Computed values

Compound; Space group; System; Method; Remark; Result
TiN(111) with a complete O monolayer at the would-be N positions and 1/3 ML of H bound to O; -; "surface O atom (bonded to H and 3 Ti; donating an H bond to N; level with the adsorbate-free surface's top heavy atom) beside reacted N2O (split into N2 (with no bond to the surface) and O (on Ti)), θ = 1.08 nm⁻²"; r²SCAN+rVV10; "an idealized termination; other products may be lower"; "bonded O–H distance 0.97 Å; smallest bonded O–Ti distance 2.10 Å; maximum bond distance r_max(O–Ti) 2.15 Å; H-to-acceptor separation in the H bond donated to nitrogen 2.05 Å"
the gas-phase addition MoO2I2 + CH3OH → MoO(CH3O)(OH)I2; -; -; ωB97M-V//ωB97X-D3(BJ); -; "κ_Eckart (highest TS, 100 °C) 3.8; κ_Eckart (highest TS, 200 °C) 2.2; κ_Eckart (highest TS, 300 °C) 1.7; κ_Eckart (highest TS, 400 °C) 1.4"
adsorbed MoO(NH2)(OH) on β-phase Mo2N(001) with a mixed Mo–N termination; -; -; rev-vdW-DF2; -; O–H bond length in the adsorbate 0.98 Å
the gas-phase dissociative ionization e⁻ + GeEt3Cl → GeEt3 + Cl⁺ + 2 e⁻; -; -; r²SCAN-D4//ωB97X-D3(BJ); not checked against measurements; thermochemical threshold Eth(0 K) 17.49 eV
wurtzite-type CoO(0001) surface with a bridging OH coverage of 5.7 nm⁻² (model of the native oxide of Co); -; "reaction O-H* + Ru(tmm)(CO)3 → O-Ru(CO)3(tmm·H)* (Ru(tmm)(CO)3 = tricarbonyl(trimethylenemethane)ruthenium) at a full inhibitor layer of acetylacetone (enol) (bound by Hacac + OH* → C5H7O2* + H2O; 2.8 per nm²), 1.40 nm² periodic slab, gas held at 10 Pa"; transition-state theory on HSE06-D3(BJ)//r²SCAN+rVV10; "not checked against measurements; from a constrained structure, not a true saddle; other bonds change too; with estimated vibrations"; "Arrhenius activation energy referenced to the adsorbed state at 250 °C 2.48 eV; log k (base 10, k in s⁻¹) for the surface reaction from the adsorbed state at 250 °C -10.9; log10(k_rev/s⁻¹) at 250 °C -5.9; log10 of the reaction probability at 250 °C -24.5"
4-layer WS2 film with an AbA/BcB/AbA/BaB stacking sequence; -; registry given bottom first, anions in caps; HSE06 on r²SCAN+rVV10 geometries; not checked against measurements; theoretical energy gap 1.73 eV
rhombohedral YOF; R-3m; Ga on Y's site; HSE06; this charge state isn't settled; "d_min(Ga–O), q = -2 2.28 Å; off-center distance of the Ga dopant, charge state -2 0.10 Å"
gaseous CdCl; -; name: cadmium monochloride; B2GP-PLYP-D3(BJ)//ωB97X-D3(BJ); not checked against measurements; "ionization energy without geometry relaxation 8.74 eV; IP_ad 8.67 eV; electron affinity (vertical) 2.08 eV; EA_ad 2.35 eV; vertical photodetachment energy of the anion 2.68 eV"
the D513 Ni2Al3(11-20) / 4 atomic planes of hcp Ru(0001) / D513 Ni2Al3(11-20) junction; -; listed from the bottom up, matched at 2:11:2 surface cells, strained by up to 3%, each crystal's close-packed rows turned from the last one's by 2° then 2°; RPBE; "the same calculation in r2SCAN missed its lab check; an idealized interface"; work of adhesion Wad between the Ru layer and the top Ni2Al3 layer 3.34 J m⁻²
single Rh adatom on monolayer h-BN; -; not reacted with the substrate; HSE06+D3(BJ)//r²SCAN+rVV10; the same calculation in r2SCAN+rVV10 missed its lab check; adsorption energy relative to the isolated gas-phase atom (positive = exothermic) 0.89 eV
bare C54-phase TiSi2(001); -; "surface Ti atom (bonded to 8 Si, and to Cl of the adsorbate; 0.1 Å above the adsorbate-free surface's top heavy atom; one of 2 alike) beside intact adsorbed TaCl5, θ = 0.64 nm⁻²"; RPBE ΔSCF on r²SCAN+rVV10 geometries; "its lab check passed, but had no case like this; the thin slab distorts; the surface is metastable, as it has a lower form; at best metastable, as a reacted form is lower"; ΔBE(Ti 2p3/2) vs. the substrate peak 0.66 eV
amorphous multicomponent oxide with In, Ga and Zn cations in a mole ratio of 1:1:4; -; "O atom (bonded to 2 Ga and 2 Zn; 2.94 Å from the defect) at an O vacancy holding one H (charge +1; as H on metal; the missing O was bonded to 1 In, 1 Ga and 2 Zn; nearest metals Ga at 1.9 Å, Zn at 2.0 Å, In at 2.5 Å, Zn at 2.6 Å and Zn at 3.3 Å)"; HSE06 on r²SCAN geometries; "such values missed their lab check; a learned potential made the glass"; ¹⁷O quadrupole coupling constant (C_Q) 2.83 MHz